Ta vacancy in Ta in Im-3m was studied in PBEsol + defect scattering theory, where its residual resistivity per atomic percent in the dilute limit equals 6.07 μΩ cm per at.%. Within r2SCAN ΔSCF, an O atom (neighbours Ga at 1.80 Å (which has 4 O), Zn at 2.06 Å (5 O), In at 2.09 Å (6 O)) in amorphous multicomponent oxide with In, Ga and Zn cations in a mole ratio of 2:2:1 (defect-free, quenched sample 4) (remark: not checked against measurements; a learned potential made the glass) is found to have a ΔBE(O 1s) relative to the O mean in the defect-free film of -0.71 eV.